Calculated properties

Crystal, Theory, Remark, Result
elementary step Ru(CH₂)* + * → Ru* + CH₂* on Ru(0001), harmonic transition-state theory on rev-vdW-DF2, this method missed its lab check on barriers, "log10 of the rate constant of the forward reaction in s⁻¹ at 200 °C 11.4; log10 of the rate constant of the forward reaction in s⁻¹ at 300 °C 11.7; log10 of the rate constant of the forward reaction in s⁻¹ at 400 °C 11.8; common logarithm of the rate constant of the back reaction in s⁻¹ per site, at 300 °C and unit coverages 9.5"
the reaction HCOOH* → HCO* + OH* on Mo(110), harmonic transition-state theory on RPBE//rev-vdW-DF2, -, "log10 of the rate constant of the forward reaction in s⁻¹ at 200 °C 11.4; log10 of the rate constant of the forward reaction in s⁻¹ at 300 °C 11.8; log10 of the rate constant of the forward reaction in s⁻¹ at 400 °C 12.0; common logarithm of the rate constant of the back reaction in s⁻¹ per site, at 300 °C and unit coverages -1.2; log10 of the reactive sticking coefficient at 300 °C -0.5"